First-principles data

formula, method, result
P6₃mc CdSe(112̄0)/Fm3̄m PbTe(100), r2SCAN+rVV10, W_sep 0.305 J/m^2; shortest distance across the interface 2.97 angstrom; interfacial dipole 0.374 eV
P6₃/mmc Mg(101̄0)/I4̄2m Cu₂ZnGeS₄(001), r2SCAN+rVV10, shortest distance across the interface 2.41 angstrom; interfacial dipole -0.954 eV